Relaxed structures from a DFT study of Ni(CH3NC(CH3)NCH2)(Me-amd) adsorbed on Ni(111)

They can include metastable forms and reference structures, such as a clean host or a free molecule. Learned potentials proposed many of the starting structures, and made any amorphous part.

A slab (C8H17N4Ni101, net moment 61.2 μB), relaxed in rev-vdW-DF2 with the first 50 atoms held:
130
Lattice="12.3637 0 0 -6.1818 10.7072 0 0 0 25" pbc="T T F"
Ni 0 0 6
Ni 2.473 0 6
Ni 4.946 0 6
Ni 7.418 0 6
Ni 9.891 0 6
Ni -1.236 2.141 6
Ni 1.236 2.141 6
Ni 3.709 2.141 6
Ni 6.182 2.141 6
Ni 8.655 2.141 6
Ni -2.473 4.283 6
Ni 0 4.283 6
Ni 2.473 4.283 6
Ni 4.946 4.283 6
Ni 7.418 4.283 6
Ni -3.709 6.424 6
Ni -1.236 6.424 6
Ni 1.236 6.424 6
Ni 3.709 6.424 6
Ni 6.182 6.424 6
Ni -4.946 8.566 6
Ni -2.473 8.566 6
Ni 0 8.566 6
Ni 2.473 8.566 6
Ni 4.946 8.566 6
Ni 0 1.428 8.019
Ni 2.473 1.428 8.019
Ni 4.946 1.428 8.019
Ni 7.418 1.428 8.019
Ni 9.891 1.428 8.019
Ni -1.236 3.569 8.019
Ni 1.236 3.569 8.019
Ni 3.709 3.569 8.019
Ni 6.182 3.569 8.019
Ni 8.655 3.569 8.019
Ni -2.473 5.71 8.019
Ni 0 5.71 8.019
Ni 2.473 5.71 8.019
Ni 4.946 5.71 8.019
Ni 7.418 5.71 8.019
Ni -3.709 7.852 8.019
Ni -1.236 7.852 8.019
Ni 1.236 7.852 8.019
Ni 3.709 7.852 8.019
Ni 6.182 7.852 8.019
Ni -4.946 9.993 8.019
Ni -2.473 9.993 8.019
Ni 0 9.993 8.019
Ni 2.473 9.993 8.019
Ni 4.946 9.993 8.019
Ni 1.232 0.71 10.029
Ni 3.705 0.707 10.026
Ni 6.186 0.729 10.041
Ni 8.658 0.736 10.047
Ni 11.125 0.711 10.024
Ni 4.948 2.849 10.024
Ni 7.419 2.845 10.03
Ni -0.004 2.857 10.023
Ni 2.468 2.856 10.027
Ni 9.882 2.871 10.05
Ni 1.227 5.003 10.025
Ni 3.703 4.998 10.017
Ni 6.182 5.002 10.045
Ni -2.474 7.138 10.019
Ni 0.006 7.145 10.014
Ni 2.476 7.146 10.023
Ni -3.729 9.267 10.046
Ni -1.228 9.286 10.012
Ni 1.245 9.294 10.021
Ni 3.714 9.28 10.024
Ni 6.194 9.265 10.048
Ni -1.263 4.986 10.057
Ni 8.646 5.007 10.098
Ni 4.964 7.127 10.05
Ni 7.418 7.13 10.062
Ni 4.938 0.003 12.02
Ni 7.419 0.005 12.016
Ni -1.208 2.121 12.008
Ni 1.226 2.137 12.031
Ni 3.658 2.123 12.017
Ni 7.343 4.197 12.02
Ni 0.013 4.284 12.018
Ni 2.441 4.282 12.027
Ni 4.86 4.275 11.983
Ni -1.17 6.443 11.986
Ni 1.245 6.436 12.028
Ni 3.676 6.429 12.01
Ni -2.428 8.626 11.979
Ni 0.021 8.585 12.016
Ni 2.466 8.577 12.028
Ni 4.915 8.583 12.013
Ni -3.731 10.704 12.027
Ni 3.71 10.702 12.024
Ni 6.18 10.702 12.03
Ni 6.091 2.118 12.132
Ni 6.142 6.416 12.149
Ni -3.591 6.531 12.099
Ni 8.706 2.137 12.15
Ni -2.446 4.282 12.188
Ni 7.38 8.548 12.21
N 7.324 3.538 13.904
C 6.133 2.787 13.993
C 8.608 2.893 14.005
N 6.505 6.566 14.035
N -3.685 7.033 14.006
N 9.476 4.051 14.069
Ni 7.97 5.303 14.143
C 7.403 7.709 14.05
H 5.275 3.405 14.288
H -2.358 8.63 14.464
H 6.197 1.866 14.589
H -1.672 6.996 14.598
H 8.111 0.946 14.804
H -1.096 3.171 14.801
H 4.822 5.612 14.835
H 4.683 7.38 14.769
C -2.576 7.59 14.78
H -1.182 4.937 14.902
H -4.466 9.615 14.938
H 9.806 1.399 14.992
C 8.78 1.788 15.022
C -1.77 4.019 15.015
C 5.38 6.548 14.973
H 6.173 9.223 14.959
C 7.178 8.798 15.074
H -2.813 7.587 15.859
H 8.564 2.167 16.04
H 5.73 6.613 16.018
H -2.132 3.942 16.055
H 7.282 8.398 16.102

A slab (C8H17N4Ni101, net moment 63.2 μB), relaxed in rev-vdW-DF2 with the first 50 atoms held:
130
Lattice="12.3637 0 0 -6.1818 10.7072 0 0 0 25" pbc="T T F"
Ni 0 0 6
Ni 2.473 0 6
Ni 4.946 0 6
Ni 7.418 0 6
Ni 9.891 0 6
Ni -1.236 2.141 6
Ni 1.236 2.141 6
Ni 3.709 2.141 6
Ni 6.182 2.141 6
Ni 8.655 2.141 6
Ni -2.473 4.283 6
Ni 0 4.283 6
Ni 2.473 4.283 6
Ni 4.946 4.283 6
Ni 7.418 4.283 6
Ni -3.709 6.424 6
Ni -1.236 6.424 6
Ni 1.236 6.424 6
Ni 3.709 6.424 6
Ni 6.182 6.424 6
Ni -4.946 8.566 6
Ni -2.473 8.566 6
Ni 0 8.566 6
Ni 2.473 8.566 6
Ni 4.946 8.566 6
Ni 0 1.428 8.019
Ni 2.473 1.428 8.019
Ni 4.946 1.428 8.019
Ni 7.418 1.428 8.019
Ni 9.891 1.428 8.019
Ni -1.236 3.569 8.019
Ni 1.236 3.569 8.019
Ni 3.709 3.569 8.019
Ni 6.182 3.569 8.019
Ni 8.655 3.569 8.019
Ni -2.473 5.71 8.019
Ni 0 5.71 8.019
Ni 2.473 5.71 8.019
Ni 4.946 5.71 8.019
Ni 7.418 5.71 8.019
Ni -3.709 7.852 8.019
Ni -1.236 7.852 8.019
Ni 1.236 7.852 8.019
Ni 3.709 7.852 8.019
Ni 6.182 7.852 8.019
Ni -4.946 9.993 8.019
Ni -2.473 9.993 8.019
Ni 0 9.993 8.019
Ni 2.473 9.993 8.019
Ni 4.946 9.993 8.019
Ni 6.182 0.714 10.016
Ni 8.66 0.717 10.025
Ni -0.004 2.86 9.999
Ni 7.411 2.859 10.023
Ni 9.885 2.856 10.017
Ni -1.238 4.996 10.023
Ni 6.175 4.996 10.03
Ni 8.649 5 10.022
Ni -2.474 7.139 10.023
Ni -0.002 7.136 10.02
Ni 2.477 7.138 10.021
Ni 4.952 7.143 10.028
Ni 7.415 7.157 10.047
Ni -3.703 9.276 10.034
Ni -1.242 9.278 10.024
Ni 1.238 9.281 10.027
Ni 3.716 9.282 10.027
Ni 1.244 0.704 10.05
Ni 3.691 0.723 10.085
Ni 11.147 0.706 10.051
Ni 4.92 2.84 10.061
Ni 2.485 2.862 10.072
Ni 1.254 4.982 10.058
Ni 3.696 4.987 10.056
Ni 6.191 9.299 10.071
Ni 7.431 0.003 12.026
Ni 9.868 0.004 12.016
Ni 6.2 2.143 12.008
Ni 8.645 2.147 12.025
Ni 1.18 2.182 11.957
Ni 11.088 2.177 11.994
Ni -0.029 4.287 12.01
Ni 4.966 4.293 12.014
Ni 7.416 4.281 12.031
Ni 9.876 4.283 12.028
Ni -1.222 6.4 12.014
Ni 1.232 6.447 11.997
Ni 3.715 6.445 12.009
Ni 6.174 6.416 12.03
Ni 8.658 6.391 12.002
Ni 0.031 8.564 12.022
Ni 2.475 8.574 12.027
Ni 4.921 8.566 12.03
Ni -1.183 10.693 11.986
Ni -2.381 8.5 12.093
Ni 7.384 8.527 12.101
Ni -3.67 10.597 12.099
Ni 12.315 0.056 12.176
Ni 3.714 2.131 12.218
Ni 2.46 4.303 12.219
N -4.177 9.374 13.638
C -2.963 8.652 13.934
Ni 1.971 1.325 14.008
N 0.359 0.265 14.098
N 3.657 2.235 14.224
N 2.628 4.328 14.15
H 4.827 0.496 14.338
H 1.247 5.899 14.255
H -3.149 7.653 14.363
H 11.107 1.528 14.511
H -2.234 9.219 14.534
C -4.798 10.186 14.589
C 3.327 3.44 14.827
C 4.699 1.433 14.898
H 5.673 1.952 14.888
C 2.069 5.482 14.86
C 11.664 0.722 15.008
H 2.818 6.282 14.994
H 4.781 10.602 15.21
H 1.646 5.197 15.838
H 4.426 1.181 15.938
H -0.303 1.108 15.961
C -4.693 9.773 16.032
C 3.844 3.709 16.215
H 4.945 3.695 16.196
H 7.021 8.895 16.21
H -3.664 9.479 16.272
H 3.528 4.685 16.59
H -4.999 10.572 16.717
H 3.522 2.935 16.927

A slab (C8H17N4Ni101, net moment 61.4 μB), relaxed in rev-vdW-DF2 with the first 50 atoms held:
130
Lattice="12.3637 0 0 -6.1818 10.7072 0 0 0 25" pbc="T T F"
Ni 0 0 6
Ni 2.473 0 6
Ni 4.946 0 6
Ni 7.418 0 6
Ni 9.891 0 6
Ni -1.236 2.141 6
Ni 1.236 2.141 6
Ni 3.709 2.141 6
Ni 6.182 2.141 6
Ni 8.655 2.141 6
Ni -2.473 4.283 6
Ni 0 4.283 6
Ni 2.473 4.283 6
Ni 4.946 4.283 6
Ni 7.418 4.283 6
Ni -3.709 6.424 6
Ni -1.236 6.424 6
Ni 1.236 6.424 6
Ni 3.709 6.424 6
Ni 6.182 6.424 6
Ni -4.946 8.566 6
Ni -2.473 8.566 6
Ni 0 8.566 6
Ni 2.473 8.566 6
Ni 4.946 8.566 6
Ni 0 1.428 8.019
Ni 2.473 1.428 8.019
Ni 4.946 1.428 8.019
Ni 7.418 1.428 8.019
Ni 9.891 1.428 8.019
Ni -1.236 3.569 8.019
Ni 1.236 3.569 8.019
Ni 3.709 3.569 8.019
Ni 6.182 3.569 8.019
Ni 8.655 3.569 8.019
Ni -2.473 5.71 8.019
Ni 0 5.71 8.019
Ni 2.473 5.71 8.019
Ni 4.946 5.71 8.019
Ni 7.418 5.71 8.019
Ni -3.709 7.852 8.019
Ni -1.236 7.852 8.019
Ni 1.236 7.852 8.019
Ni 3.709 7.852 8.019
Ni 6.182 7.852 8.019
Ni -4.946 9.993 8.019
Ni -2.473 9.993 8.019
Ni 0 9.993 8.019
Ni 2.473 9.993 8.019
Ni 4.946 9.993 8.019
Ni 1.256 0.706 10.046
Ni 8.663 0.716 10.015
Ni 11.143 0.715 10.021
Ni 7.418 2.845 10.026
Ni 0.002 2.86 10.024
Ni 2.468 2.855 10.024
Ni 4.944 2.851 10.024
Ni 9.899 2.854 10.024
Ni 1.229 5.016 10.048
Ni 3.703 4.996 10.029
Ni 6.179 4.993 10.028
Ni 8.652 4.992 10.018
Ni -2.469 7.138 10.046
Ni 2.45 7.129 10.046
Ni 4.937 7.139 10.026
Ni 7.413 7.143 10.024
Ni -3.719 9.287 10.029
Ni 1.234 9.281 10.019
Ni 3.718 9.284 10.012
Ni 6.197 9.276 10.041
Ni 3.717 0.7 10.05
Ni 6.158 0.698 10.057
Ni -1.238 5.019 10.05
Ni -0.009 7.144 10.062
Ni -1.234 9.27 10.098
Ni 0.002 0.004 12.015
Ni 9.915 0.017 12.016
Ni 7.462 0.056 11.986
Ni -1.234 2.137 12.029
Ni 8.664 2.15 12.029
Ni 1.229 2.151 12.024
Ni 3.702 2.184 12.009
Ni 6.184 2.159 12.019
Ni -0.004 4.254 12.014
Ni 2.463 4.29 12.029
Ni 4.932 4.283 12.032
Ni 7.398 4.261 12.028
Ni 9.874 4.257 12.011
Ni 3.693 6.415 12.027
Ni 6.138 6.395 12.018
Ni 8.602 6.358 11.983
Ni -2.587 8.549 12.019
Ni 2.544 8.583 11.977
Ni 4.941 8.564 12.019
Ni 2.492 0.052 12.149
Ni 7.351 8.502 12.13
Ni 0.149 8.621 12.096
Ni 4.953 0.03 12.19
Ni -1.264 6.396 12.15
Ni 1.199 6.409 12.211
N -3.171 8.858 13.903
N -0.949 6.643 14.036
C -4.413 8.196 13.993
N 0.534 8.3 14.007
C -3.093 10.293 14.005
C 0.489 6.857 14.051
Ni -1.319 8.542 14.146
N -1.657 10.472 14.069
H 8.064 7.143 14.285
H 2.578 8.66 14.468
H 7.182 8.708 14.589
H 1.501 10.066 14.595
H 1.151 0.117 14.806
H 4.646 1.758 14.801
H -1.137 4.656 14.774
H -2.608 5.648 14.838
C 1.567 8.987 14.781
H 6.137 0.809 14.906
H 2.39 6.348 14.939
C 2.214 0.283 15.023
C 5.048 0.752 15.016
H 2.383 1.367 14.991
H 1.2 5.038 14.959
C -1.519 5.673 14.975
C 1.325 6.123 15.075
H 1.444 8.789 15.861
H -1.291 5.948 16.02
H -3.745 10.616 16.041
H 4.8 0.476 16.057
H 1.028 6.41 16.103

A slab (C8H17N4Ni101, net moment 63.2 μB), relaxed in rev-vdW-DF2 with the first 50 atoms held:
130
Lattice="12.3637 0 0 -6.1818 10.7072 0 0 0 25" pbc="T T F"
Ni 0 0 6
Ni 2.473 0 6
Ni 4.946 0 6
Ni 7.418 0 6
Ni 9.891 0 6
Ni -1.236 2.141 6
Ni 1.236 2.141 6
Ni 3.709 2.141 6
Ni 6.182 2.141 6
Ni 8.655 2.141 6
Ni -2.473 4.283 6
Ni 0 4.283 6
Ni 2.473 4.283 6
Ni 4.946 4.283 6
Ni 7.418 4.283 6
Ni -3.709 6.424 6
Ni -1.236 6.424 6
Ni 1.236 6.424 6
Ni 3.709 6.424 6
Ni 6.182 6.424 6
Ni -4.946 8.566 6
Ni -2.473 8.566 6
Ni 0 8.566 6
Ni 2.473 8.566 6
Ni 4.946 8.566 6
Ni 0 1.428 8.019
Ni 2.473 1.428 8.019
Ni 4.946 1.428 8.019
Ni 7.418 1.428 8.019
Ni 9.891 1.428 8.019
Ni -1.236 3.569 8.019
Ni 1.236 3.569 8.019
Ni 3.709 3.569 8.019
Ni 6.182 3.569 8.019
Ni 8.655 3.569 8.019
Ni -2.473 5.71 8.019
Ni 0 5.71 8.019
Ni 2.473 5.71 8.019
Ni 4.946 5.71 8.019
Ni 7.418 5.71 8.019
Ni -3.709 7.852 8.019
Ni -1.236 7.852 8.019
Ni 1.236 7.852 8.019
Ni 3.709 7.852 8.019
Ni 6.182 7.852 8.019
Ni -4.946 9.993 8.019
Ni -2.473 9.993 8.019
Ni 0 9.993 8.019
Ni 2.473 9.993 8.019
Ni 4.946 9.993 8.019
Ni 1.233 0.719 10.03
Ni 3.703 0.717 10.023
Ni 6.181 0.707 10.025
Ni 8.656 0.706 10.027
Ni 11.126 0.705 10.028
Ni 4.945 2.854 10.016
Ni 7.418 2.853 10.027
Ni 9.893 2.851 10.02
Ni 6.181 5.002 10.024
Ni 8.656 4.999 10.02
Ni -2.472 7.139 10.024
Ni -0.006 7.139 9.999
Ni 2.485 7.136 10.05
Ni 4.952 7.134 10.034
Ni 7.417 7.139 10.023
Ni -3.715 9.282 10.022
Ni -1.24 9.284 10.017
Ni 6.164 9.272 10.047
Ni 0.001 2.871 10.055
Ni 2.473 2.884 10.061
Ni -1.215 4.988 10.058
Ni 1.236 4.982 10.072
Ni 3.693 5.007 10.085
Ni 1.253 9.266 10.051
Ni 3.697 9.261 10.072
Ni 0.003 0.01 12.03
Ni 2.473 0.002 12.031
Ni 4.936 0.005 12.025
Ni 7.403 0.017 12.017
Ni 9.878 0.02 12.03
Ni 1.238 2.117 12.014
Ni 3.717 2.123 12.008
Ni 6.186 2.128 12.026
Ni 8.649 2.135 12.027
Ni 11.112 2.125 12.008
Ni 4.985 4.243 11.986
Ni 7.436 4.257 12.022
Ni 9.869 4.276 11.997
Ni -3.681 6.423 12.015
Ni -1.254 6.447 12.01
Ni 1.173 6.452 11.957
Ni -4.915 8.579 12.002
Ni -2.481 8.578 12.028
Ni -0.05 8.582 11.994
Ni 3.824 6.444 12.099
Ni 6.285 6.378 12.093
Ni 4.961 8.614 12.102
Ni -0.023 4.283 12.218
Ni 2.485 4.282 12.217
Ni 2.399 8.579 12.177
N 4.629 7.494 13.639
C 5.862 6.806 13.935
Ni 2.31 6.189 14.006
N 0.039 4.114 14.149
N 2.421 8.114 14.098
N 2.367 4.273 14.225
H 4.458 4.139 14.342
H -2.01 4.526 14.262
H 6.634 7.465 14.364
H 5.737 5.889 14.534
H 0.516 8.877 14.511
C 3.614 7.621 14.589
C 1.158 3.946 14.823
H 3.626 2.67 14.88
C 3.583 3.773 14.898
C -1.238 4.013 14.859
H -1.558 2.962 14.977
C 1.493 8.799 15.009
H 1.857 9.821 15.212
H -1.202 4.506 15.845
H 3.66 4.128 15.94
C 4.023 7.732 16.033
H 1.357 8.261 15.961
H 1.761 2.407 16.176
C 1.185 3.346 16.203
H 4.462 8.731 16.212
H 4.789 6.985 16.272
H 0.183 3.113 16.57
H 3.176 7.599 16.716
H 1.681 4.01 16.927
